Within r²SCAN-D4/SMD//B3LYP-D4, the breaking of the Si–C bond in Si(OH)3-CH2SiH3 (model cluster for SiC or SiCO) by aqueous H3PO4 (extra explicit waters: 3, etchant: 1 M, mechanism: direct (no adduct), path: alternative to the lowest found) (remark: this method missed its lab check) is found to have a Gibbs free energy of activation ΔG‡ at 25 °C for the greatest climb from the reactants or any previously reached minimum of 137.6 kJ mol⁻¹.
antipolar orthorhombic (Pbca) Hf0.5Zr0.5O2 with La on 6.25% of the cation sites and compensating vacancies on 1.56% of the O sites (clamped to the polar phase's (111) plane at +1% biaxial strain, in its own lowest orientation, one quasi-random Hf15Zr15La2O63 cell) was studied in PBEsol (remark: not checked against measurements), where its pseudocubic short-axis length equals 5.060 angstrom, its intermediate pseudocubic lattice parameter equals 5.115 angstrom and its longest edge of the pseudocubic cell equals 5.281 angstrom.
Within r²SCAN on r²SCAN+rVV10 geometries, a surface Zn atom (bonded to 4 O; 1.7 Å below the adsorbate-free surface's top heavy atom) beside reacted ZnMe2 (split into CH3Zn (on O) and CH3 (on In)) on bare amorphous InGaZnO4 (coverage 0.86 per nm²) (remark: one small patch, and a learned potential made the glass; other products may be lower) is found to have a Bader charge on Zn in the ground state of 1.29 e and a Bader atomic charge q(Zn) in the core-hole final state, hole charge counted of 1.87 e.
Within rev-vdW-DF2//r²SCAN+rVV10, the reaction NH3(g) → NH2* + H* (dissociative adsorption; NH2 goes to the Ga rest atom and H to the Ga adatom) at an adatom and the nearest rest atom (bare Ga and bare Ga) on clean GaN(0001) with a 2×2 Ga-adatom reconstruction (1.05 nm² supercell) (remark: not checked against measurements) is found to have an adsorption energy of the reactant before it reacts (negative values mean binding) of -1.60 eV and an energy of the product relative to the separated reactants of -1.13 eV.
the reaction Me-amd* → CH3NC(CH3)NCH2* + H* on Ru(0001) (Me-amd: N,N'-dimethylacetamidinate) was studied in harmonic transition-state theory on optB88-vdW//rev-vdW-DF2 (remark: the same calculation in rev-vdW-DF2 missed its lab check on barriers), where its log10 of the forward rate coefficient in s⁻¹ at 200 °C equals 9.0, its log10 of the forward rate coefficient in s⁻¹ at 300 °C equals 9.8, its log10 of the forward rate coefficient in s⁻¹ at 400 °C equals 10.4 and its log₁₀(k_−1/s⁻¹), reverse step, per site with θ = 1 for each reacting adsorbate, T = 300 °C equals 5.8.
Within r2SCAN, a Zn atom (bonded to 5 O; 3.74 Å from the defect) at interstitial H (charge -1; as a hydroxyl; nearest metals Zn at 2.4 Å, Zn at 2.4 Å, Zn at 2.6 Å, Ga at 2.7 Å and Ga at 2.8 Å) in amorphous mixed oxide of indium, gallium and zinc in the atomic proportions 1:3:6 (remark: such values missed their lab check; a learned potential made the glass; metals trap two of the electrons, and in HSE06 such forms are almost never as stable as charge +1; includes a lasting rearrangement of the glass) is found to have a ⁶⁷Zn quadrupole coupling C_Q (eQV_zz/h) of 10.9 MHz and an EFG asymmetry parameter η of 0.88.
Within rev-vdW-DF2 with spin-orbit coupling, antiparallel bilayer PtS2 with AbC AcB stacking (under a normal load of 2 GPa, stacking sequence read from the bottom, uppercase = anion) (remark: not checked against measurements) is found to have a VBM relative to the vacuum level above (at 0.23 of the way from Γ to K) of -5.809 eV, a fraction of the VBM probability density in layer 1 from the bottom of 56 %, a fraction of the VBM probability density in layer 2 from the bottom of 44 %, a conduction band edge at a fraction 0.50 of the Γ→M path, referenced to the vacuum level above the slab of -4.890 eV, a CBM weight on layer 1 from the bottom of 36 % and a CBM weight on layer 2 from the bottom of 64 %.
Within rev-vdW-DF2, the surface step MoO2(acac)* → MoO2* + acac* on the Mo(111) surface (acac: acetylacetonate) (remark: this method puts whole depositions too far uphill) is found to have a reaction energy for separately adsorbed reactants and products of -0.58 eV.
The reaction O-Hf(MeCp)2(OMe)* + H2O → O-Hf(MeCp)(OH)(OMe)* + MeCpH (co-reactant's ligand exchange; following O-H* + Hf(MeCp)2Me(OMe) → O-Hf(MeCp)2(OMe)* + CH4; the grafted Hf is bonded to one O of the surface) on alpha-cristobalite SiO2 (101) surface, single silanol coverage 4.9 /nm² (1.63 nm² supercell) was studied in r²SCAN+rVV10 (remark: this method missed its lab check on barriers; a higher saddle may lie on the way), where its forward reaction barrier from the adsorbed state equals 1.17 eV, its ETS relative to separated reactants equals 0.41 eV, its barrier for the back reaction of the adsorbed products equals 0.75 eV and its maximum uphill energy along the full pathway through desorption, from any state to any later one equals 1.17 eV.
O vacancy in amorphous In–Zn–O with a cation ratio In:Zn of 1:2 (simulation cell of 156 atoms, sample ID 5) was studied in HISS (remark: a learned potential made the glass; not checked against measurements), where its macroscopic migration barrier, highest saddle on the easiest long-range path minus deepest-site energy, q = +2 equals 1.32 eV.
the appearance of F⁺ from gaseous C2F under electron impact (co-products: C2 + 2 e⁻) (parent molecule: fluoroethynyl radical) was studied in r²SCAN-D4//ωB97X-D3(BJ) (remark: not checked against measurements), where its thermodynamic energy threshold E_thr at 0 K equals 22.49 eV.
a substrate-free ZrO2 film 6 cation layers thick, cut parallel to the (001) plane of the monoclinic P21/c crystal (bare slab subjected to a biaxial strain of +3%) was studied in one-shot HSE06 on r²SCAN+rVV10 orbitals and geometries (remark: not checked against measurements; the k-mesh can miss a band edge), where its IP (average of both sides) equals 7.89 eV, its average electron affinity (EA) of the top and bottom surfaces equals 2.68 eV and its computed band gap Eg (counting any surface states) equals 5.2 eV.
Within LDA, In/Nb co-substituted Pca2₁ HfO2 (In on 12.5% of cation sites, Nb on 12.5% of cation sites) (σ = 0, Hf24In4Nb4O64 SQS (one configuration), homogeneous P reversal through Pbcm, O anions traversing the metal planes) (remark: the same calculation in r2SCAN+rVV10 missed its lab check; real films switch at far lower fields) is found to have a theoretical intrinsic coercivity from the steepest slope of the polarization-reversal path, forward of 18.2 MV/cm and an intrinsic coercive field from the maximum slope of the switching path, backward of 16.7 MV/cm.
The band of the O-H stretch of hydrogen-bonded OH bonded to two Al and Hf (2 modes per cell) at the reacting site after the step O-H* + Hf(MeCp)2Me(OMe) → O-Hf(MeCp)2(OMe)* + CH4 on hydroxylated α-Al2O3(0001) surface with 15.3 bridging OH groups per nm² (1.4 nm² surface cell) was studied in rev-vdW-DF2 (remark: such values missed their lab check in r2SCAN+rVV10; the product may have lower forms), where its intensity-weighted centroid of the harmonic frequencies equals 3277 1/cm.
Within rev-vdW-DF2//r²SCAN+rVV10, the removal of one surface atom as SiH3(g) on Si(110) with a full top-site H termination (one H per top Si atom) after adsorbing 6.4 H per nm² (1.25 nm² supercell) (remark: not checked against measurements; a rebuilt layer, which a real surface needn't reach; an upper bound) is found to have a removal energy at the easiest site found, with any ligands taken from the surface of 3.16 eV.
Within ωB97M-V//r²SCAN+rVV10, hexafluoroacetylacetone (enol) adsorbed on amorphous Si2N2O with 1.7 NH2, 3.4 OH and 3.4 NH per nm² (molecularly adsorbed at 0.85 per nm²) (remark: not checked against measurements; one small patch, and a learned potential made the glass; the surface is metastable, as it has a lower form; at best metastable, as a reacted form is lower in r2SCAN+rVV10) is found to have a ΔE_ads (negative means binding) of -0.97 eV.
Within rev-vdW-DF2, F-covered NiSi2(111) surface with Si termination (atomic F adlayer) (supercell area of 1.15 nm²) (remark: the surface itself rearranges; at best metastable in rev-vdW-DF2; may be far too high, as forms that rebuild the surface were set aside) is found to have a work function for an areal density of 15.6 adsorbates per nm² of 6.83 eV and a mean net charge per adsorbate from Bader analysis, coverage 15.6 per nm² of -0.83 e.
Within r²SCAN+rVV10, wurtzite GaN with Mg on 12.5% of the cation sites and Ge on 12.5% of the cation sites (stress-free, one quasi-random Ga36Mg6Ge6N48 cell) (remark: this method missed its lab check) is found to have an ordinary component of the high-frequency dielectric tensor, E ⊥ c of 5.33 and a high-frequency relative permittivity ε∞ along c of 5.51.
Within PBE0-D3(BJ)//ωB97X-D3(BJ), the TaCl5⁺ + H2O + 2e⁻ channel in electron ionization of gas-phase TaCl5(OH2) (remark: not checked against measurements) is found to have a thermodynamic energy threshold E_thr at 0 K of 10.80 eV.
Within RPBE//rev-vdW-DF2, SiHCl2_ads → SiHCl_ads + Cl_ads on silicon-terminated NbSi2(10-12) is found to have an activation energy from the adsorbed reactant of 0.23 eV.
Within LDA, vacancy-compensated Sc-doped Pca2₁ Hf0.5Zr0.5O2, Sc on 6.25% of cation sites and vacancies on 1.56% of O sites (film orientation (111), +3% biaxial strain, Hf15Zr15Sc2O63 simulation cell, one quasi-random structure) (remark: not checked against measurements) is found to have a lattice constant a of 5.244 angstrom, a cell length b of 5.055 angstrom and a cell length c of 5.075 angstrom.
(0001)-oriented wurtzite Al0.67Sc0.33N between shorted (001)-oriented platinum electrodes (film: 8 cation layers, single domain, alloy ordering: zigzag minority-cation chains, electrodes: FCC Pt strained to film, interfaces: abrupt) was studied in r²SCAN+rVV10 (remark: not checked against measurements; the electrode is strained by up to 5.8%), where its Pz(mid-film structure) − Pz(layered hexagonal) at zero field equals 105.3 μC cm⁻², its electric displacement field at the center of the film equals 105.9 μC cm⁻² and its perpendicular strain ε⊥ at the centre of the film, measured from bulk with the same in-plane lattice equals 0.0 %.
Within PBE0-D3(BJ)//ωB97X-D3(BJ), the gas-phase dissociative electron attachment e⁻ + GaH(NH2)2 → GaH(NH2)⁻ + NH2 (remark: not checked against measurements) is found to have a thermodynamic energy threshold E_thr at 0 K of 2.63 eV.
AlMe2Cl adsorbed on bare β-Ga2O3(010) (molecularly adsorbed at 0.73 per nm²) was studied in r²SCAN+rVV10 (remark: not checked against measurements; counts from the monomer, though the vapour can be largely dimers; the surface is metastable, as it has a lower form; at best metastable, as a reacted form is lower in r2SCAN+rVV10), where its ΔE_ads (negative means binding) equals -3.15 eV.